{"compound": "Rh(CH₂CHCH₂)₃ adsorbed on the Rh (211) facet", "method": "optB88-vdW//rev-vdW-DF2", "remark": "the same calculation in rev-vdW-DF2 missed its lab check on binding energies; some starts fell apart, so it may be short-lived", "harmonic free energy of adsorption at 10 Pa (200 °C) [eV]": -2.89, "harmonic free energy of adsorption at 10 Pa (300 °C) [eV]": -2.60, "harmonic free energy of adsorption at 10 Pa (400 °C) [eV]": -2.31}
{"compound": "CH3NC(CH3)NCH2 adsorbed on Co/Si-terminated CoSi(100)", "method": "RPBE//rev-vdW-DF2", "remark": "the same calculation in rev-vdW-DF2 missed its lab check on binding energies", "harmonic free energy of adsorption at 10 Pa (200 °C) [eV]": -0.29, "harmonic free energy of adsorption at 10 Pa (300 °C) [eV]": 0.02, "harmonic free energy of adsorption at 10 Pa (400 °C) [eV]": 0.33}